Calculated properties

Ti-Ta-Co-Ni compound Ti2Ta2Co5Ni in P4mm, #99, -1% uniaxial strain along [001]; PET-OMat-S (machine-learned potential); energy relative to the unstrained cell: 0.818 meV/atom; uniaxial stress, positive in tension: -1.947 GPa
hexagonal La2O3 in P-3m1, -0.5% biaxial strain in the (0001) plane; DFT (PBE); energy relative to the unstrained cell: 0.642 meV/atom; mean in-plane stress, positive in tension: -1.133 GPa
Cl3Cs4PSn in P-6m2, #187; DFT (PBE) (remark: doubtful); density of states within about 0.2 eV of the Fermi level: 0.198 states/eV per atom
strontium lead titanium oxide SrPbTi2O6 in P4/mmm, #123, -1% biaxial strain in the (001) plane; r2SCAN+rVV10; energy relative to the unstrained cell: 3.271 meV/atom; mean in-plane stress, positive in tension: -4.158 GPa
Ag2TaNbO6 in R3; HSE06@PBE; theoretical band gap: 3.99 eV
ordered NbAs0.25P0.75 in C2, #5, +2% uniaxial strain along [010]; DFT (PBEsol) (remark: doubtful); density of states within about 0.2 eV of the Fermi level: 0.135 states/eV per atom
ordered Hg0.5Zn0.5S in R3m, #160, at 4 GPa; Stillinger-Weber (force field); volume: 21.4 Å³/atom
SnPt2S3Se3 in P3m1, -0.75% uniaxial strain along [11-20]; r2SCAN+D3(BJ); lattice constant a: 3.662 Å; lattice constant c: 16.54 Å; density: 7.312 g/cm³; mean distance to the nearest neighbour: 2.505 Å; shortest distance from Sn to its first shell of neighbours: 2.662 Å; longest distance from Sn to its first shell of neighbours: 2.672 Å
AlBaHSi in P3m1, #156, -0.5% biaxial strain in the (0001) plane; HSE06@PBE; theoretical smallest direct gap: 1.569 eV
BaClF in P4/nmm, #129, -1% biaxial strain in the (100) plane; AM05; mean electron mass: 0.60 m_e
Cu2WS2Se2 in Fmm2; PBE+D3(BJ); lattice constant a: 7.622 Å; lattice constant b: 7.815 Å; lattice constant c: 10.18 Å; density: 5.841 g/cm³; mean distance to the nearest neighbour: 2.298 Å; shortest distance from Se to its first shell of neighbours: 2.374 Å
CHfN4Zr4 in R3m, #160, +1.5% biaxial strain in the (0001) plane; DFT (PBE); density of states within about 0.2 eV of the Fermi level: 0.312 states/eV per atom; energy relative to the unstrained cell: 7.612 meV/atom; mean in-plane stress, positive in tension: 6.732 GPa
lanthanum ruthenium aluminum oxide La2RuAlO6 in P4/mmm, #123; DFT-LDA; lattice constant a: 5.430 Å; lattice constant c: 3.776 Å; density: 7.484 g/cm³; mean distance to the nearest neighbour: 2.030 Å; shortest distance from O to its first shell of neighbours: 1.850 Å; longest distance from O to its first shell of neighbours: 1.990 Å
LaYAl2O6 in Imm2; AM05 (remark: doubtful); hole mass (harmonic mean over directions): 1.017 m_e
ordered W0.5Mo0.5S0.5Te1.5 in Pmc21, #26; rev-vdW-DF2; volume: 23.8 Å³/atom
V-Ir-Cu compound V2Ir3Cu3 in P-4m2, #115, at 15 GPa; WC; theoretical band gap: 0.00 eV